Within TASK on r²SCAN geometries, Si-substituted BP (F-43m, 1.56% Si occupancy on the B site, 6.7×10²⁰ cm⁻³) (periodic array of neutral dopants, at the undoped r2SCAN lattice, no spin-orbit coupling) (remark: not checked against measurements) is found to have an EF − EC (rigid-band approximation, undoped host at the same electron concentration) of 0.199 eV and a N(EF) of the undoped host with rigid bands filled to the same electron concentration of 4.9e+21 per eV per cm³.
The V_O–Sr_Hf center in monoclinic HfO2 (P21/c, No. 14) (charge -1, spin 1/2, on the O site with 3 Hf at a mean 2.08 Å, about C1 symmetry, nucleus: Hf with 6 O at 1.98 to 2.24 Å, 3.56 Å from the atom with the most spin) was studied in HSE (remark: hardly checked against measurements for such a metal; the orbital term is left out, and may be large; the isotropic part lacks core polarization), where its ¹⁷⁷Hf Fermi contact hyperfine interaction equals 130 MHz and its ¹⁷⁷Hf dipolar HFC A_dip (A∥ = A_iso + 2A_dip) equals 11.8 MHz.